## NaBGeO4 (space group I-4), (100) surface, 7.2 Å film
mBEEF results
electron affinity: 2.22 eV